DFT results

Task: estimate the HISS result for an N vacancy near the interface of SiO2 on Si3N4 (0.7 Å into the amorphous Si3N4 from interface 1) (remark: one site in one model; a metastable level in HSE06; the defect moves or rebonds away from this site; the same calculation in HSE06 missed its lab check).
Answer: +1/0 CTL referenced to the VBM of amorphous Si3N4 4.15 eV